Simulation summary

- LaIr2GeP in P4/nmm: PET-OMat-S (machine-learned potential) bulk modulus 162 GPa
- MnP-type PdGe(110) surface, 6.1 Å thin film: DFT-r2SCAN work function 4.61 eV
- C15 TaV2, Cd on the Ta site (Cd_Ta), substituted fraction x = 1/8: DFT-HSE06 substitution energy 1.54 eV
- rutile-type SiO2, Cr on the Si site (Cr_Si), substituted fraction x = 1/16: DFT-PBEsol computed gap between filled and empty levels 0.075 eV
- Ti2Ge(101) surface in I4/mcm, 3.9 Å thin film: DFT (LDA) work function 3.96 eV
- Fe4Co3Ni9 in P-4m2, Pd on the Ni site (Pd_Ni) (site 3 of 5), 11.1% Pd doping: DFT-r2SCAN lattice constant a 3.571 Å, lattice constant c 14.02 Å, mean distance from the doped site to its 12 nearest neighbours 2.563 Å, change in volume per atom 2.839 %
- TaNbGe4 in C2/m, (100) surface, 8.5 Å film: PET-OMat-S (machine-learned potential) surface energy 1.24 J/m2
- In2GaAlTe4 in I-42m, (100) surface, 12.4 Å film: HISS electron affinity 4.95 eV
- Ge6As4SbP in Cm: r2SCAN+D3(BJ) energy of mixing from Ge3As2P and Ge3As2Sb in the C2/m structure 5.082 meV/atom
- MgPd5Ag4(110) surface in P4/mmm, 4.5 Å thin film: DFT-PBEsol surface energy 1.34 J/m2
- TaPd2Zn, (110) film, about 8 Å thick, with Co for the outermost Pd: DFT-PBEsol work function 4.55 eV
- NaTlS3 in Cm, P on the S site (P_S) (next to 2 S), substituted fraction x = 1/18: DFT-r2SCAN lattice constant a 8.637 Å, lattice constant b 7.083 Å, lattice constant c 4.571 Å, mean distance from the doped site to its 2 nearest neighbours 2.079 Å, change in volume per atom 0.886 %